Calculated properties

HSE06 hybrid DFT gives ZnScZr2 (space group P4mm) (remark: doubtful: it includes the strain energy of another functional's geometry) a ΔEf of -0.16 eV per atom.
BEEF-vdW predicts that Th₂HfO₃I₆ (space group Cm, No. 8) has a ΔEf of -2.20 eV per atom.
PET-OMAD-S+D3(BJ) (machine-learned potential) predicts that GaLiSSe (space group I2₁2₁2₁, No. 24) has a ΔEf of -0.99 eV per atom.
rVV10 predicts that Heusler InPd₂Mn has a ΔEf of -0.32 eV per atom.
r2SCAN+SOC predicts that the W-Cu compound WCu₅ (space group Cmmm, No. 65) has a ΔEf of 0.34 eV per atom.
DFT (PBEsol) gives NbVSe₅ (niobium vanadium selenide) (space group C2, No. 5) a ΔEf of -0.49 eV per atom.
r2SCAN meta-GGA gives the Sr-Zn compound Sr₄Zn (space group Pm-3m, No. 221) a ΔEf of 0.00 eV per atom.
r2SCAN meta-GGA predicts that LiHTe (space group P2₁/m, No. 11) (remark: doubtful: it relaxed to a cell whose proportions differ from the given one's by over 8%) has a ΔEf of -0.42 eV per atom.
PET-OMat-S (machine-learned potential) gives Mg4AuGa (space group I422) a ΔEf of -0.29 eV per atom.
r2SCAN meta-GGA predicts that Pb₃SnSe₄ (lead tin selenide) (space group Cmmm, No. 65) has a ΔEf of -0.61 eV per atom.
optB88-vdW predicts that the Hf-Pt-Pd compound Hf₂PtPd (space group Amm2, No. 38) (remark: doubtful: it includes the strain energy of another functional's geometry) has a ΔEf of -0.94 eV per atom.
DFT (PBEsol) gives YScInN₃ (yttrium scandium indium nitride) (space group P2/m, No. 10) a ΔEf of -1.20 eV per atom.
rMS-RPBEl gives the Ti-Ir-Pt compound TiIrPt₂ (space group P4/mmm, No. 123) a ΔEf of -0.87 eV per atom.
r2SCAN meta-GGA predicts that HgCoC₄N₄Se₃S (space group P1, No. 1) has a ΔEf of 0.18 eV per atom.
r2SCAN+SOC gives HfNbW₂C₄ (hafnium niobium tungsten carbide) (space group Pmm2, No. 25) a ΔEf of -0.35 eV per atom.
HSE06 hybrid DFT predicts that Lu₂In₂GaN₅ (lutetium indium gallium nitride) (space group R-3m, No. 166) has a ΔEf of -0.61 eV per atom.